Computed values

| crystal | system | functional | remark | result |
|---|---|---|---|---|
| Pt2Mo-type Ni2V | crystal structure from r²SCAN, cell edges a, b, c in order of increasing length | r²SCAN | - | ballistic conductance per unit area across the (001) plane 0.596 ×10¹⁵ S/m²; ballistic conductance per unit area across the (100) plane 1.49 ×10¹⁵ S/m²; ballistic conductance per unit area across the (010) plane 1.15 ×10¹⁵ S/m²; ballistic conductance per unit area across the (110) plane 1.37 ×10¹⁵ S/m²; ballistic conductance per unit area across the (101) plane 1.42 ×10¹⁵ S/m²; ballistic conductance per unit area across the (011) plane 1.06 ×10¹⁵ S/m² |
| a-In–Ga–Zn–O with cation ratio In:Ga:Zn = 4:2:3 | O atom (neighbours In at 2.16 Å (which has 5 O), In at 2.17 Å (6 O), In at 2.20 Å (6 O), In at 2.26 Å (6 O)), pristine structure from quench run 2 | r²SCAN | not checked against measurements; a learned potential made the glass | O 1s binding energy shift in the initial-state approximation, relative to the O mean in the pristine film -0.44 eV |
| Ir adatom on free-standing single-layer 1H-MoS2 under 2% biaxial tensile strain, with one S vacancy in the top face and one in the bottom face as close as possible | - | HSE06+rVV10 on r2SCAN+rVV10 geometries | not checked against measurements; leaving the opening costs more | through-plane migration barrier across the sheet from the landing site 0.59 eV |
| Zn-Hf co-doped wurtzite AlN with 8.33% Zn and 8.33% Hf on the cation sites | (0001)-oriented film at -1% biaxial strain, single Al40Zn4Hf4N48 special quasirandom structure | r2SCAN+rVV10 | this method missed its lab check | ε∞ (E ⊥ c) 4.60; out-of-plane optical dielectric constant (parallel to c) 4.89 |
| a-Ga-Zn-O (cation ratio Ga:Zn = 5:1) | Zn atom (neighbours O at 1.91, 1.91, 1.95 and 2.48 Å; nearest metal Ga at 3.02 Å; 4.51 Å from the defect) at an O vacancy (charge +1; the missing O was bonded to 3 Ga; nearest metals Ga at 1.7 Å, Ga at 1.8 Å, Ga at 2.3 Å, Ga at 3.4 Å and Ga at 3.4 Å) | r²SCAN | not checked against measurements; a learned potential made the glass; the isotropic part lacks core polarization; this form is never the stable one in HSE06 | isotropic part of the ⁶⁷Zn hyperfine interaction 12.0 MHz; ⁶⁷Zn hyperfine principal value (smallest in magnitude) 10.7 MHz; principal ⁶⁷Zn HFCC (middle in magnitude) 11.9 MHz; principal ⁶⁷Zn hyperfine coupling constant of largest magnitude 13.4 MHz |
| MFM capacitor at V = 0 (film: Pca21 Hf0.5Zr0.5O2 (001), both electrodes: Ir (110)) | 8 cation planes thick, ordered alloy, fcc Ir strained to fit the film, abrupt single-domain model, polarization counted from cubic fluorite, polarized from bottom to top, with one O moved from the film's outermost layer into the electrode at the top interface, one per 79 Å², neutral cell | r2SCAN+rVV10 | not checked against measurements; an electrode reconstructed; the defect is spread over several sites; an unfinished lab check has two electrodes in the wrong order | energy cost of moving the O atom from the film into the electrode 4.81 eV |
| an isolated pair of neutral Ba and Bi atoms | lowest electronic state found, relative to the separate atoms | scalar-relativistic Hartree-Fock | not checked against measurements | interatomic potential at 0.9 Å 640.7 eV; interatomic potential at 1 Å 414.2 eV; interatomic potential at 1.1 Å 274.6 eV |
| parkerite-type Bi2Ni3Se2 | DFT structure at the r2SCAN level, a axis longest and c shortest | HSE06 + Boltzmann transport with a constant mean free path | not checked against measurements | transverse ordinary magnetoresistance Δρ/ρ0 (three-axis mean, B × mean free path = 100 T·nm) 1.4 %; transverse ordinary magnetoresistance Δρ/ρ0 (three-axis mean, B × mean free path = 1000 T·nm) 42 %; ordinary (orbital) longitudinal magnetoresistance averaged over three axes at a field–mean-free-path product of 100 T nm 0.78 %; ordinary (orbital) longitudinal magnetoresistance averaged over three axes at a field–mean-free-path product of 1000 T nm 18 % |
| a-In–Ga–Zn–O with cation ratio In:Ga:Zn = 3:1:1 | O atom (bonded to 3 In and 1 Zn; 3.19 Å from the defect) at interstitial H (charge +1; as a hydroxyl; nearest metals In at 2.4 Å, In at 2.8 Å, Zn at 2.8 Å, In at 2.8 Å and In at 2.9 Å) | r²SCAN | such values missed their lab check; a learned potential made the glass | C_Q(¹⁷O) -2.10 MHz; quadrupolar asymmetry parameter ηQ 0.20 |
| gaseous TaCl4(NCMe) | name: (acetonitrile)tetrachlorotantalum | ωB97M-V//ωB97X-D3(BJ) | not checked against measurements | adiabatic electron affinity (AEA) 1.64 eV |
| β-Si3N4(0001) surface with 6.0 NH2 and 6.0 NH groups per nm² | adsorbed product of the step N-H* + HfCp(NMe2)3 → N-Hf(NMe2)3* + CpH, adsorbate coverage of 0.67 per nm² | r2SCAN on r2SCAN+rVV10 geometries | the product may have lower forms | adsorbate-induced vacuum level shift relative to the adsorbate-free surface 0.59 eV |
| low-density amorphous InGaZnO4 (5.24 g/cm³) | H atom (neighbours Zn at 1.66 Å (which has 3 O), Zn at 1.75 Å (3 O); nearest O at 2.79 and 2.95 Å) at interstitial H (charge -1; as H on metal; nearest metals Zn at 1.7 Å, Zn at 1.8 Å, Ga at 3.3 Å, In at 3.5 Å and In at 3.6 Å) | HSE06 on r2SCAN geometries | such values missed their lab check, which had only other elements; a learned potential made the glass; usually not the lowest form at this charge; includes a lasting rearrangement of the glass | ²H quadrupole coupling C_Q (eQV_zz/h) 0.084 MHz; quadrupolar asymmetry parameter ηQ 0.01 |
| methyl-terminated amorphous SiO2 with residual OH (2.8 Si-CH3 and 1.4 OH per nm²), a model of SiOCH | RuO4 adsorbed on a full inhibitor layer of methanesulfonic acid (bound by MeSO3H + OH* → CH3SO3* + H2O; 0.7 per nm²), surface cell area 1.45 nm² | transition-state theory on optB88-vdW//r2SCAN+rVV10 | not checked against measurements; one patch of a glass that a learned potential made; the slab may have a lower form; with estimated vibrations | activation energy of non-dissociative desorption at 250 °C (Arrhenius) 0.50 eV; log10 of the first-order rate constant for molecular desorption in s⁻¹ at 150 °C 9.5; log10 of the first-order rate constant for molecular desorption in s⁻¹ at 250 °C 10.6; log10 of the first-order rate constant for molecular desorption in s⁻¹ at 350 °C 11.4 |
| the gas-phase dissociation Ta(OMe)5⁺ → Ta(OMe)4⁺ + OCH3 | - | ωB97M-V//ωB97X-D3(BJ) | not checked against measurements | reaction energy for dissociation at 0 K 0.66 eV |
| gas-phase reaction HfCpCl3 + Si(OCH3)(OSiH3)3 → Hf(CH3O)Cl3 + Si(OSiH3)3(cyclo[CHCHCHCHCH]) | second reactant: a molecular model of a methoxy group; surface modeled: silica | ωB97X-D3(BJ) | - | length of the newly formed Hf–O bond in the first product 1.87 Å; Mayer bond order between the newly bonded Hf and O atoms in the first product 1.17; Hirshfeld charge of Hf in the first product 0.71 e; Si–C internuclear separation for the new bond in the second-listed product 1.87 Å; second-product Mayer bond order for the newly created Si–C bond 0.98; Hirshfeld (stockholder) charge on the reaction-centre Si of the second product 0.56 e |
| surface reaction SiIOC(CH3)(CHC(CH3)(O))(ads) → acac(ads) + SiI(ads) on NiSi2(111) with Si termination | acac: acetylacetonate | optB88-vdW//rev-vdW-DF2 | not checked against measurements | reaction energy with each species adsorbed separately 0.60 eV |